## Sb2Te3 (R-3m), +4.5% uniaxial strain along [11-20], other dimensions held
PBE+D3(BJ) results
average nearest-neighbor distance ⟨dNN⟩: 3.038 angstrom
shortest center-to-vertex distance in the Te coordination polyhedron: 3.007 angstrom
longest center-to-vertex distance in the Te coordination polyhedron: 3.196 angstrom

## InS (indium monosulfide), 2D form, +1.2% uniaxial strain along the shortest lattice vector
DFT-PBEsol results
average nearest-neighbor distance ⟨dNN⟩: 2.518 angstrom
thickness excluding van der Waals radii: 5.141 angstrom
shortest center-to-vertex distance in the S coordination polyhedron: 2.518 angstrom
longest center-to-vertex distance in the S coordination polyhedron: 2.524 angstrom
transverse in-plane strain ε_trans: -0.400 %

## In5Sc3N8 (Cmm2), +1.5% biaxial strain in the (010) plane, other dimensions held
DFT-PBEsol results
average nearest-neighbor distance ⟨dNN⟩: 2.140 angstrom
shortest center-to-vertex distance in the N coordination polyhedron: 2.108 angstrom
longest center-to-vertex distance in the N coordination polyhedron: 2.198 angstrom

## TaNbN2 (P-6m2, no. 187), (10-10) in-plane biaxial strain of +3.6%, no out-of-plane cell relaxation
DFT-PBEsol results
average nearest-neighbor distance ⟨dNN⟩: 2.227 angstrom
shortest center-to-vertex distance in the Ta coordination polyhedron: 2.225 angstrom
longest center-to-vertex distance in the Ta coordination polyhedron: 2.255 angstrom

## Ge2Sc2Se5 (P-3m1), on the lattice of Ge2Ga2Se5
rev-vdW-DF2 results
average nearest-neighbor distance ⟨dNN⟩: 2.689 angstrom
Sc-site bond length averaged over the 3 nearest neighbours: 2.593 angstrom

## RuNiAl2 (P4/mmm, no. 123), (110) in-plane biaxial strain of +2%, no out-of-plane cell relaxation
DFT-PBEsol results
average nearest-neighbor distance ⟨dNN⟩: 2.549 angstrom
shortest center-to-vertex distance in the Al coordination polyhedron: 2.548 angstrom
longest center-to-vertex distance in the Al coordination polyhedron: 3.001 angstrom

## MoPt5 (Cm, no. 8), (001) in-plane biaxial strain of +3%, no out-of-plane cell relaxation
DFT (LDA) results
average nearest-neighbor distance ⟨dNN⟩: 2.719 angstrom
shortest center-to-vertex distance in the Mo coordination polyhedron: 2.697 angstrom
longest center-to-vertex distance in the Mo coordination polyhedron: 2.964 angstrom

## AlN (aluminum nitride) (P63mc, no. 186), at the lattice parameters of NbN
DFT (r2SCAN) results
remark: doubtful
average nearest-neighbor distance ⟨dNN⟩: 1.882 angstrom

## Ge7Si (R3, no. 146), shear strain of +2.25% between the [0001] and [1-100] directions
DFT (LDA) results
average nearest-neighbor distance ⟨dNN⟩: 2.417 angstrom
shortest center-to-vertex distance in the Ge coordination polyhedron: 2.376 angstrom
longest center-to-vertex distance in the Ge coordination polyhedron: 2.489 angstrom

## NbAs (niobium arsenide) (I41md, no. 109), +3.6% strain along the [001] axis, no transverse cell relaxation
DFT-PBEsol results
average nearest-neighbor distance ⟨dNN⟩: 2.630 angstrom
shortest center-to-vertex distance in the As coordination polyhedron: 2.630 angstrom
longest center-to-vertex distance in the As coordination polyhedron: 2.637 angstrom

## Al4PAs3 (Pc, no. 7), at the lattice parameters of Ga4PAs3
DFT-PBEsol results
average nearest-neighbor distance ⟨dNN⟩: 2.404 angstrom
Al-site bond length averaged over the 4 nearest neighbours: 2.427 angstrom

## InGa3O6 (R3, no. 146), at the lattice parameters of InAl3O6
DFT-PBE results
average nearest-neighbor distance ⟨dNN⟩: 1.912 angstrom
Ga-site bond length averaged over the 6 nearest neighbours: 1.969 angstrom

## MgPbPAs (R3m, no. 160), at the lattice parameters of MgGePAs
DFT-PBEsol results
average nearest-neighbor distance ⟨dNN⟩: 2.452 angstrom
Pb-site bond length averaged over the 4 nearest neighbours: 2.573 angstrom

## GeSi5N8 (I-4, no. 82), +1.5% strain along the [110] axis, no transverse cell relaxation
DFT (LDA) results
average nearest-neighbor distance ⟨dNN⟩: 1.748 angstrom
shortest center-to-vertex distance in the Ge coordination polyhedron: 1.829 angstrom
longest center-to-vertex distance in the Ge coordination polyhedron: 1.834 angstrom

## gamma-alane, (010) in-plane biaxial strain of -4.5%, no out-of-plane cell relaxation
DFT-PBEsol results
average nearest-neighbor distance ⟨dNN⟩: 1.681 angstrom
shortest center-to-vertex distance in the Al coordination polyhedron: 1.647 angstrom
longest center-to-vertex distance in the Al coordination polyhedron: 1.773 angstrom

## Sr3GaPO7 (P63mc), on the lattice of Ba3GaPO7
DFT-PBE results
average nearest-neighbor distance ⟨dNN⟩: 1.871 angstrom
average distance from the Sr site to the atoms in its nearest-neighbour shell: 2.640 angstrom

## Ge5Si3 (Pmm2, no. 25), +1.5% strain along the [100] axis, no transverse cell relaxation
DFT (r2SCAN) results
average nearest-neighbor distance ⟨dNN⟩: 2.412 angstrom
shortest center-to-vertex distance in the Ge coordination polyhedron: 2.402 angstrom
longest center-to-vertex distance in the Ge coordination polyhedron: 2.458 angstrom

## Ga2PSb (P3m1, no. 156), at the lattice parameters of In2PSb
DFT-PBE results
average nearest-neighbor distance ⟨dNN⟩: 2.634 angstrom
Ga-site bond length averaged over the 4 nearest neighbours: 2.731 angstrom

## Y2O3 (yttria) (P-3m1, no. 164), at the lattice parameters of La2O3
DFT-PBE results
average nearest-neighbor distance ⟨dNN⟩: 2.436 angstrom
Y-site bond length averaged over the 7 nearest neighbours: 2.539 angstrom

## CdZn2S3 (I-4m2), +2% biaxial strain in the (001) plane, other dimensions held
DFT-PBE results
average nearest-neighbor distance ⟨dNN⟩: 2.434 angstrom
shortest center-to-vertex distance in the Zn coordination polyhedron: 2.405 angstrom
longest center-to-vertex distance in the Zn coordination polyhedron: 2.410 angstrom

## GeInGaS4 (I-4m2, no. 119), at the lattice parameters of GeBiGaS4
DFT-PBE results
average nearest-neighbor distance ⟨dNN⟩: 2.498 angstrom
In-site bond length averaged over the 6 nearest neighbours: 2.674 angstrom

## Co5AuSn2 (Amm2, no. 38), at the lattice parameters of Pd5AuSn2
DFT-PBEsol results
average nearest-neighbor distance ⟨dNN⟩: 2.500 angstrom
Co-site bond length averaged over the 12 nearest neighbours: 2.823 angstrom

## TiBiFe2O6 (R3, no. 146), (0001) in-plane biaxial strain of +2%, no out-of-plane cell relaxation
DFT-PBEsol results
average nearest-neighbor distance ⟨dNN⟩: 2.005 angstrom
shortest center-to-vertex distance in the Fe coordination polyhedron: 1.971 angstrom
longest center-to-vertex distance in the Fe coordination polyhedron: 2.224 angstrom

## PtNi3Ge2Si2 (Pm, no. 6), -4.5% strain along the [001] axis, no transverse cell relaxation
DFT-PBE results
average nearest-neighbor distance ⟨dNN⟩: 2.332 angstrom
shortest center-to-vertex distance in the Ni coordination polyhedron: 2.295 angstrom
longest center-to-vertex distance in the Ni coordination polyhedron: 2.832 angstrom

## W4SeTe7 (Pm, no. 6), (001) in-plane biaxial strain of +4.5%, no out-of-plane cell relaxation
r²SCAN+D3(BJ) results
average nearest-neighbor distance ⟨dNN⟩: 2.739 angstrom
shortest center-to-vertex distance in the W coordination polyhedron: 2.667 angstrom
longest center-to-vertex distance in the W coordination polyhedron: 3.000 angstrom

## TaAs (tantalum arsenide) (I41md, no. 109), (001) in-plane biaxial strain of +1%, no out-of-plane cell relaxation
DFT-PBEsol results
average nearest-neighbor distance ⟨dNN⟩: 2.612 angstrom
shortest center-to-vertex distance in the As coordination polyhedron: 2.612 angstrom
longest center-to-vertex distance in the As coordination polyhedron: 2.628 angstrom

## Sc3Al2N5 (R-3m, no. 166), shear strain of +1.5% between the [1-100] and [0001] directions
DFT-PBEsol results
average nearest-neighbor distance ⟨dNN⟩: 2.121 angstrom
shortest center-to-vertex distance in the Al coordination polyhedron: 2.076 angstrom
longest center-to-vertex distance in the Al coordination polyhedron: 2.107 angstrom

## Mo2ReS5Se, 2D form, εxx = +2%, other strain components zero, x ∥ shortest lattice vector
DFT-PBEsol results
average nearest-neighbor distance ⟨dNN⟩: 2.387 angstrom
thickness excluding van der Waals radii: 3.206 angstrom
shortest center-to-vertex distance in the Re coordination polyhedron: 2.345 angstrom
longest center-to-vertex distance in the Re coordination polyhedron: 2.525 angstrom

## BaSnO3 (Cmmm), on the lattice of PbSnO3
DFT-PBEsol results
average nearest-neighbor distance ⟨dNN⟩: 2.213 angstrom
Ba-site bond length averaged over the 5 nearest neighbours: 2.890 angstrom

## EuZn2Ge2 (P4/nmm), +3% shear strain between [110] and [001]
DFT-PBE results
average nearest-neighbor distance ⟨dNN⟩: 2.673 angstrom
shortest center-to-vertex distance in the Eu coordination polyhedron: 3.299 angstrom
longest center-to-vertex distance in the Eu coordination polyhedron: 3.491 angstrom

## Co4HfZrSi4 (C2/m, no. 12), shear strain of +3.6% between the [001] and [010] directions
DFT-PBE results
average nearest-neighbor distance ⟨dNN⟩: 2.358 angstrom
shortest center-to-vertex distance in the Hf coordination polyhedron: 2.845 angstrom
longest center-to-vertex distance in the Hf coordination polyhedron: 3.051 angstrom

## Pd3Ni3Mn2N2 (P4mm, no. 99), +1.6% strain along the [001] axis, no transverse cell relaxation
DFT-PBE results
average nearest-neighbor distance ⟨dNN⟩: 2.114 angstrom
shortest center-to-vertex distance in the N coordination polyhedron: 1.853 angstrom
longest center-to-vertex distance in the N coordination polyhedron: 2.239 angstrom